Formula & System & Method & Remark & Result \\
\hline
cubic Y2O3 & Zr_Y-Hf_Y associate, charge 0, on the Y site with 6 O at 2.25 to 2.33 Å, atom: Zr with 5 O at 2.09 to 2.36 Å, part of the defect & r²SCAN ΔSCF & such values missed their lab check, which had only other elements & core-level Zr 3d binding-energy shift (relative to Zr on Y's site at charge +1) -1.95 eV; initial-state part of the Zr 3d shift (relative to Zr on Y's site at charge +1) -1.26 eV; final-state (screening) part of the Zr 3d shift (relative to Zr on Y's site at charge +1) -0.69 eV \\
uncovered (-111) face of HfO2 in the monoclinic phase & one impact of a neutral 50 eV Ar atom, incidence at 30° to the normal, projectile path 0.55 Å from Hf 1.2 Å under the surface top and 1.68 Å from O 0.6 Å under the surface top, 0 K slab, depths from the highest atom of the host, negative above it & r²SCAN molecular dynamics & one trajectory, not a mean & distance from the projectile to its nearest atom (at 0.8 fs) 3.42 Å; distance from the projectile to its nearest atom (at 5 fs) 3.12 Å; distance from the projectile to its nearest atom (at 9.2 fs) 2.93 Å; distance from the projectile to its nearest atom (at 13.4 fs) 2.46 Å; distance from the projectile to its nearest atom (at 17.7 fs) 1.84 Å; distance from the projectile to its nearest atom (at 22.9 fs) 1.41 Å \\
Si(100)-p(2×2) (clean, buckled dimers) & surface Si atom (bonded to 3 Si, and to N of the adsorbate; 0.4 Å below the adsorbate-free surface's top heavy atom; one of 2 alike) beside intact adsorbed Hf(NEtMe)4, 0.42 nm⁻² coverage & r²SCAN on r²SCAN+rVV10 geometries & - & Bader charge of Si (ground state) 0.41 e; Bader charge of Si (with the core hole, counting its charge) -0.51 e \\
gaseous ScCp2(SiH3)⁻ & doublet, anion of: bis(cyclopentadienyl)(silyl)scandium & ωB97X-D3(BJ) & - & shortest Sc-C distance (center to ligand) 2.455 Å; longest Sc-C distance (center to ligand) 2.530 Å; Sc-Si distance 2.805 Å; Cp-Sc-Cp angle 138 degrees; smallest Cp-Sc-Si angle 110 degrees; largest Cp-Sc-Si angle 112 degrees \\
Si–N bond cleavage in the silicon nitride cluster model SiH(OH)2-NHSiH3 by HF with H3PO4 in aqueous solution & with 3 extra water molecules treated explicitly, 1 mol L⁻¹ preassembled etchant, via an associative pathway & ωB97M-V/SMD//B3LYP-D4 & this method missed its lab check; no saddle was found, so a constrained structure stands in for it & Gibbs energy of the second transition state relative to the separated reactants (Si-N breaks, 25 °C) -12.6 kJ/mol \\
gas-phase proton-transfer reaction SiHCl3 + PH3 → PH2SiHCl2 + HCl & - & transition-state theory with Eckart tunneling on PBE0-D3(BJ)//ωB97X-D3(BJ) & the same calculation in ωB97M-V missed its lab check on rates & log10 of the rate constant in cm³ molecule⁻¹ s⁻¹ (100 °C, high-pressure limit) -32.8; log10 of the rate constant in cm³ molecule⁻¹ s⁻¹ (200 °C, high-pressure limit) -28.7; log10 of the rate constant in cm³ molecule⁻¹ s⁻¹ (300 °C, high-pressure limit) -25.9; log10 of the rate constant in cm³ molecule⁻¹ s⁻¹ (400 °C, high-pressure limit) -23.9 \\
a-InGaZnO (In:Ga:Zn = 1:1:4) & O atom (of those within 4 Å) whose 1s level changes most at an O vacancy (charge +2) & r2SCAN & such values missed their lab check; a learned potential made the glass; some sites include a lasting rearrangement of the glass & size of the quadrupole coupling C_Q of ¹⁷O (mean over the 4 sites where it's bonded to 4 Zn) 1.67 MHz \\
wurtzite AlN & S_N-B_Al associate, charge 0, spin 1/2, about Cs symmetry, nucleus: S with 3 Al at 2.18 to 2.21 Å, part of the defect, 2.52 Å from the atom with the most spin & DD-PBE0 on HSE06 geometries & this charge is never the stable one & quadrupole coupling eQVzz/h of ³³S 6.56 MHz; net spin on the atom (in its Voronoi cell) 0.015 electrons \\